compound	system	theory	remark	result
HiPr-amd adsorbed on Al-terminated NiAl(100)	HiPr-amd: N,N'-diisopropylacetamidine	detailed balance with unit sticking on optB88-vdW//rev-vdW-DF2	the same calculation in rev-vdW-DF2 missed its lab check on binding energies	base-10 logarithm of the desorption rate constant in s⁻¹ at 200 °C -9.5; base-10 logarithm of the desorption rate constant in s⁻¹ at 300 °C -4.2; base-10 logarithm of the desorption rate constant in s⁻¹ at 400 °C -0.5
HBr adsorbed on the (010) surface of ScSi with mixed Sc/Si termination (lattice parameters c < a < b)	-	detailed balance with unit sticking on rev-vdW-DF2	this method missed its lab check on binding energies; some starts fell apart, so it may be short-lived	base-10 logarithm of the desorption rate constant in s⁻¹ at 200 °C 9.8; base-10 logarithm of the desorption rate constant in s⁻¹ at 300 °C 10.6; base-10 logarithm of the desorption rate constant in s⁻¹ at 400 °C 11.1
AlH2(Me-amd) adsorbed on Co(0001)	Me-amd: N,N'-dimethylacetamidinate	detailed balance with unit sticking on rev-vdW-DF2	this method missed its lab check on binding energies	base-10 logarithm of the desorption rate constant in s⁻¹ at 200 °C -4.6; base-10 logarithm of the desorption rate constant in s⁻¹ at 300 °C -0.4; base-10 logarithm of the desorption rate constant in s⁻¹ at 400 °C 2.5
BHF₂_ads on platinum (111)	-	detailed balance with unit sticking on optB88-vdW//rev-vdW-DF2	the same calculation in rev-vdW-DF2 missed its lab check on binding energies; some starts fell apart, so it may be short-lived	base-10 logarithm of the desorption rate constant in s⁻¹ at 200 °C 13.3; base-10 logarithm of the desorption rate constant in s⁻¹ at 300 °C 13.4; base-10 logarithm of the desorption rate constant in s⁻¹ at 400 °C 13.4
SiF4 adsorbed on Si-terminated HfSi(210) (axes b < c < a)	-	detailed balance with unit sticking on rev-vdW-DF2	this method missed its lab check on binding energies	base-10 logarithm of the desorption rate constant in s⁻¹ at 200 °C 11.7; base-10 logarithm of the desorption rate constant in s⁻¹ at 300 °C 12.2; base-10 logarithm of the desorption rate constant in s⁻¹ at 400 °C 12.5
Ir(C5H7O2)3 adsorbed on the (100) facet of Ir	acac: acetylacetonate	detailed balance with unit sticking on rev-vdW-DF2	this method missed its lab check on binding energies	base-10 logarithm of the desorption rate constant in s⁻¹ at 200 °C -10.8; base-10 logarithm of the desorption rate constant in s⁻¹ at 300 °C -5.0; base-10 logarithm of the desorption rate constant in s⁻¹ at 400 °C -1.0
C₂H₂ on η2-CuAl(001) with mixed Al/Cu termination (cell axes ordered b < c < a)	-	detailed balance with unit sticking on r2SCAN+rVV10//rev-vdW-DF2	the same calculation in rev-vdW-DF2 missed its lab check on binding energies	base-10 logarithm of the desorption rate constant in s⁻¹ at 200 °C -4.9; base-10 logarithm of the desorption rate constant in s⁻¹ at 300 °C -1.1; base-10 logarithm of the desorption rate constant in s⁻¹ at 400 °C 1.5
atomic fluorine adsorbed on RuAl(110) exposing both Al and Ru atoms	-	detailed balance with unit sticking on rev-vdW-DF2	this method missed its lab check on binding energies	base-10 logarithm of the desorption rate constant in s⁻¹ at 200 °C -36.1; base-10 logarithm of the desorption rate constant in s⁻¹ at 300 °C -27.3; base-10 logarithm of the desorption rate constant in s⁻¹ at 400 °C -21.2
Al(hfac)(CH3)2 adsorbed on Rh(100)	hfac: hexafluoroacetylacetonate	detailed balance with unit sticking on rev-vdW-DF2	this method missed its lab check on binding energies	base-10 logarithm of the desorption rate constant in s⁻¹ at 200 °C -8.3; base-10 logarithm of the desorption rate constant in s⁻¹ at 300 °C -3.2; base-10 logarithm of the desorption rate constant in s⁻¹ at 400 °C 0.4
CH3 adsorbed on Al-terminated D023-ZrAl3(110)	-	detailed balance with unit sticking on rev-vdW-DF2	this method missed its lab check on binding energies	base-10 logarithm of the desorption rate constant in s⁻¹ at 200 °C -6.6; base-10 logarithm of the desorption rate constant in s⁻¹ at 300 °C -2.8; base-10 logarithm of the desorption rate constant in s⁻¹ at 400 °C -0.2
SiFI₃ adsorbate on a Si/Ti-terminated (131) slab of C54-type TiSi₂ (bulk axes a < b < c)	-	detailed balance with unit sticking on RPBE//rev-vdW-DF2	the same calculation in rev-vdW-DF2 missed its lab check on binding energies; an adsorbate has partly split; close to its periodic image, so may depend on the cell's size; some starts fell apart, so it may be short-lived	base-10 logarithm of the desorption rate constant in s⁻¹ at 200 °C 5.5; base-10 logarithm of the desorption rate constant in s⁻¹ at 300 °C 7.4; base-10 logarithm of the desorption rate constant in s⁻¹ at 400 °C 8.7
cyclo[CH₂CH₂CH₂CH₂CH₂] on Al/Cu-terminated (101)-oriented theta-CuAl₂	-	detailed balance with unit sticking on optB88-vdW//rev-vdW-DF2	the same calculation in rev-vdW-DF2 missed its lab check on binding energies	base-10 logarithm of the desorption rate constant in s⁻¹ at 200 °C 11.0; base-10 logarithm of the desorption rate constant in s⁻¹ at 300 °C 11.7; base-10 logarithm of the desorption rate constant in s⁻¹ at 400 °C 12.2
CoF2 adsorbed on Co/Si-terminated CoSi2(110)	-	detailed balance with unit sticking on r2SCAN+rVV10//rev-vdW-DF2	the same calculation in rev-vdW-DF2 missed its lab check on binding energies; some starts fell apart, so it may be short-lived	base-10 logarithm of the desorption rate constant in s⁻¹ at 200 °C -7.9; base-10 logarithm of the desorption rate constant in s⁻¹ at 300 °C -3.5; base-10 logarithm of the desorption rate constant in s⁻¹ at 400 °C -0.5
SiF3N(CH3)2 adsorbed on Si-terminated Mo5Si3(110)	-	detailed balance with unit sticking on r2SCAN+rVV10//rev-vdW-DF2	the same calculation in rev-vdW-DF2 missed its lab check on binding energies	base-10 logarithm of the desorption rate constant in s⁻¹ at 200 °C 11.6; base-10 logarithm of the desorption rate constant in s⁻¹ at 300 °C 12.3; base-10 logarithm of the desorption rate constant in s⁻¹ at 400 °C 12.8
SiCl₃I surface species on tetragonal MoSi₂(110) with Mo and Si in the outermost layer	-	detailed balance with unit sticking on rev-vdW-DF2	this method missed its lab check on binding energies	base-10 logarithm of the desorption rate constant in s⁻¹ at 200 °C -7.2; base-10 logarithm of the desorption rate constant in s⁻¹ at 300 °C -3.1; base-10 logarithm of the desorption rate constant in s⁻¹ at 400 °C -0.3
SiH3OCH(CH3)2 adsorbed on Si/Ti-terminated Ti5Si3(0001)	-	detailed balance with unit sticking on r2SCAN+rVV10//rev-vdW-DF2	the same calculation in rev-vdW-DF2 missed its lab check on binding energies; run without spin, with rev-vdW-DF2's change with spin added; the program warned about an electronic state	base-10 logarithm of the desorption rate constant in s⁻¹ at 200 °C -14.4; base-10 logarithm of the desorption rate constant in s⁻¹ at 300 °C -8.6; base-10 logarithm of the desorption rate constant in s⁻¹ at 400 °C -4.5
CH₃NC(CH₃)NCH₂* on NiSi(010) (Ni/Si termination, cell with b < a < c)	-	detailed balance with unit sticking on rev-vdW-DF2	this method missed its lab check on binding energies	base-10 logarithm of the desorption rate constant in s⁻¹ at 200 °C -20.0; base-10 logarithm of the desorption rate constant in s⁻¹ at 300 °C -13.1; base-10 logarithm of the desorption rate constant in s⁻¹ at 400 °C -8.2
Al(CH₃)F₂ on Al-terminated Ni₂Al₃(10-11)	-	detailed balance with unit sticking on rev-vdW-DF2	this method missed its lab check on binding energies	base-10 logarithm of the desorption rate constant in s⁻¹ at 200 °C -6.6; base-10 logarithm of the desorption rate constant in s⁻¹ at 300 °C -2.5; base-10 logarithm of the desorption rate constant in s⁻¹ at 400 °C 0.4
Ru(dmbd)(CO)3 adsorbed on Ru(10-15)	dmbd: 2,3-dimethylbutadiene	detailed balance with unit sticking on r2SCAN+rVV10//rev-vdW-DF2	the same calculation in rev-vdW-DF2 missed its lab check on binding energies	base-10 logarithm of the desorption rate constant in s⁻¹ at 200 °C -40.0; base-10 logarithm of the desorption rate constant in s⁻¹ at 300 °C -29.6; base-10 logarithm of the desorption rate constant in s⁻¹ at 400 °C -22.3
SiBr₂I₂ on Si-terminated ZrSi₂(021) (cell axes c < a < b)	-	detailed balance with unit sticking on rev-vdW-DF2	this method missed its lab check on binding energies; some starts fell apart, so it may be short-lived	base-10 logarithm of the desorption rate constant in s⁻¹ at 200 °C 8.5; base-10 logarithm of the desorption rate constant in s⁻¹ at 300 °C 9.9; base-10 logarithm of the desorption rate constant in s⁻¹ at 400 °C 10.9
Mo(111) with adsorbed Mo(CO)6	-	detailed balance with unit sticking on RPBE//rev-vdW-DF2	the same calculation in rev-vdW-DF2 missed its lab check on binding energies	base-10 logarithm of the desorption rate constant in s⁻¹ at 200 °C 0.2